Calculated properties

r²SCAN gives a (110) slab of CoRu3WSi5 (P4mm) (thickness t = 8.2 Å) a surface energy per unit area of 1.5 J/m2. LDA predicts that the (10-11) surface of RhPt4 (R-3m) (9.5 Å film) (remark: doubtful: it includes the strain energy of another functional's geometry) has a surface energy per unit area of 2.7 J/m2. MS0 gives a (010) slab of Al2Si2O7 (P21/c) (thickness t = 9.3 Å) (remark: doubtful: it includes the strain energy of another functional's geometry) a surface energy per unit area of 1.2 J/m2. MACE-MPA-0 (machine-learned potential) gives a (001) slab of Pt2Fe (I4/mmm) (thickness t = 17.0 Å) a surface energy per unit area of 1.5 J/m2. GGA-PBEsol predicts that a (110) slab of Pd4MnTi3 (P4/mmm) (thickness t = 4.4 Å) (remark: doubtful) has a surface energy per unit area of 1.9 J/m2. HSE predicts that the (100) surface of YNbSi (P4/nmm) (9.9 Å film) (remark: doubtful: it includes the strain energy of another functional's geometry) has a surface energy per unit area of 1.9 J/m2. GGA-PBEsol predicts that the (100) surface of LaRhNP (P4/nmm) (5.8 Å film) has a surface energy per unit area of 1.5 J/m2. MACE-MPA-0 (machine-learned potential) gives a (100) slab of AlIrO4 (Cmmm) (thickness t = 9.3 Å) a surface energy per unit area of 1.6 J/m2. HSE12s gives a (10-10) slab of Al2Co3Mo3 (R32) (thickness t = 6.0 Å) (remark: doubtful: it includes the strain energy of another functional's geometry) a surface energy per unit area of 2.4 J/m2. r²SCAN gives a (110) slab of InFeSc2 (P4/mmm) (thickness t = 6.7 Å) a surface energy per unit area of 1.2 J/m2. MEAM (force field) gives a (010) slab of Cu3Co (C2/m) (thickness t = 3.7 Å) a surface energy per unit area of 1.5 J/m2. HSE predicts that a (001) slab of Zn3Ag2Au6 (C2/m) (thickness t = 10.3 Å) (remark: doubtful: it includes the strain energy of another functional's geometry) has a surface energy per unit area of 1.2 J/m2.